MnPt₈ (space group I4/mmm) by DFT (LDA) -> net magnetic moment μ 0.49 μB per atom
Heusler TiFe₂Ga by DFT-PBEsol -> net magnetic moment μ 0.22 μB per atom
Nb3CrC4 (space group Pm-3m), +1% biaxial strain in the (001) plane by MS1 -> net magnetic moment μ 0.29 μB per atom
Mn3Si (space group Pm-3m) by AM05 -> net magnetic moment μ 1.26 μB per atom
LaPdMnGe2 (space group I-4m2), +2% biaxial strain in the (110) plane by DFT-PBEsol -> net magnetic moment μ 0.75 μB per atom
CsCoS₂ (space group Immm), -3.6% [001] uniaxial strain by DFT-PBEsol -> net magnetic moment μ 0.15 μB per atom
Ru₄NiAu (space group P4/mmm) by r2SCAN+rVV10 (remark: doubtful) -> net magnetic moment μ 0.17 μB per atom
TaFeIrAl (space group F-43m) by DFT-PBEsol -> net magnetic moment μ 0.25 μB per atom
MnNiPdS₆ (space group P312) by SCAN+rVV10 (remark: not the ground state) -> net magnetic moment μ 0.33 μB per atom
Ru₄NiPd₃Si₄ (space group I4̄2m) by DFT (LDA) -> net magnetic moment μ 0.00 μB per atom
FeGe₂ (space group I4/mcm), -0.8% [001] uniaxial strain by r2SCAN+rVV10 -> net magnetic moment μ 0.55 μB per atom
BaVNiSb2 (space group I-4m2) by PBEsol+SOC -> net magnetic moment μ 0.23 μB per atom
SnFe3Ge2 (space group P6/mmm), -1% uniaxial strain along [11-20] by rev-vdW-DF2 -> net magnetic moment μ 0.66 μB per atom
CoMn (space group Pm-3m) by rSCAN -> net magnetic moment μ 2.05 μB per atom
BaCoS₂O₈ (space group C2/m) by DFT-r2SCAN -> net magnetic moment μ 0.25 μB per atom
half-Heusler MnCoTe by DFT (LDA) -> net magnetic moment μ 1.33 μB per atom
Ir2RhCo2 (space group Cmcm) by DFT-PBEsol -> net magnetic moment μ 0.42 μB per atom
Mn3PdPt2Ni6 (space group C2/m) by DFT-HSE06 (remark: doubtful: the cell isn't fully relaxed) -> net magnetic moment μ 1.51 μB per atom
BaCo₂F₆ (space group P3̄1m), +1.6% [112̄0] uniaxial strain by AM05+U -> net magnetic moment μ 0.67 μB per atom
Ni₂AuCu (space group Cmmm) by WC -> net magnetic moment μ 0.15 μB per atom
MnCo₂Al₃ (space group P4/mmm) by DFT (LDA) -> net magnetic moment μ 0.29 μB per atom
Ba2Co3S5 (space group Cmmm) by optB88-vdW (remark: not the ground state; doubtful) -> net magnetic moment μ 0.60 μB per atom
CsCl-type CoHf by TPSS -> net magnetic moment μ 0.48 μB per atom
CeScSi (space group I4/mmm) by DFT-HSE06 -> net magnetic moment μ 0.64 μB per atom